Simulation summary

compound & system & method & remark & energy relative to the bulk rutile (P42/mnm) phase and free HF and H2O at 0 K [meV per cation] & relative energy of the corresponding bulk phase (bulk rutile, P42/mnm, taken as zero) [meV per cation] \\
\hline
substrate-free ultrathin film of anatase-type TiO2 (parent space group I41/amd, (001) orientation, 6 cation layers) & 2×2 cell, with 3 × (O replaced by 2 F) on each face per 57 Å² cell & one-shot HSE06 on r²SCAN+rVV10 orbitals and geometries & not checked against measurements; these methods wrongly put other TiO2 phases below rutile & -216.7 & -90.5 \\